Formula & Symmetry & Case & Method & Result & lab value \\
\hline
RuAl$_3$ & P4$_2$/mnm & temperature: 300 & HSE & HSE06 lattice thermal conductivity κ$_{lat}$ in the c direction at 300 K from the phonon Boltzmann equation 7.51 W/(m K); relative increase in HSE06 κ$_{ph}$ at T = 300 K with all elements monoisotopic 1.2 % & - \\
bixbyite Ga$_2$O$_3$ & - & temperature: 300 & Boltzmann equation in PET-MAD, on a structure that the potential relaxed and DFT didn't & average lattice thermal conductivity at 300 K from the Boltzmann transport equation with a machine-learned potential 9.46 W/(m K); largest eigenvalue of the κ$_l$ tensor at 300 K (MLIP + BTE) 9.46 W/(m K); κ$_L$ along the lowest-κ direction at 300 K (MLIP, BTE) 9.46 W/(m K); anisotropy factor κ$_{lat}$(max)/κ$_{lat}$(min) at T = 300 K from the BTE with MLIP force constants 1.00; mean lattice contribution to the thermal conductivity at 300 K with all elements monoisotopic (Boltzmann equation, machine-learnt potential) 9.49 W/(m K); mean ratio of phonon linewidth to phonon frequency at 300 K from the Boltzmann equation with MLIP force constants 2.50 % & Ga2O3 (β, C2/m): thermal conductivity = 21 W/(m K) \\